Simulation summary

When the BiMnSe3(010) surface (P21/m, monoclinic) (thickness t = 3.6 Å) is calculated with GGA-PBEsol, the work function is 4.72 eV. When the BaIr(11-20) surface (R-3m, rhombohedral) (thickness t = 8.7 Å) is calculated with DFT-LDA (remark: doubtful), the work function is 1.91 eV. When the MnFe2Ge(110) surface (F-43m, cubic) (thickness t = 6.0 Å) is calculated with HSE06 hybrid DFT (remark: doubtful), the work function is 4.60 eV. We ran r2SCAN+SOC on the (110) surface of Nb8W (I4/mmm) (6.9 Å film) and found that its work function is 4.65 eV.